Calculations on Au3CuSn4 (No. 12) with SevenNet-0 (machine-learned potential) yield a lowest optical phonon at the zone centre (negative if imaginary) of 20.67 cm⁻¹.
With PBE+D3(BJ), we obtain for ordered Zn0.75Cd0.25O (No. 221) (remark: doubtful: it includes the strain energy of another functional's geometry) an energy of mixing from CdO and ZnO in the Fm-3m structure of 92.13 meV/atom.
With MS2, we obtain for tetragonal BaO2 (001) (10.4 Å thick film) an ionization energy of 4.56 eV.
Calculations on cubic InP (110) (No. 216) (8.4 Å thick film) with DFT (PBE) yield a mean distance to the nearest neighbour of 2.554 Å, a distance between the film's outermost nuclei of 6.804 Å and a shortest distance between two atoms of 2.544 Å.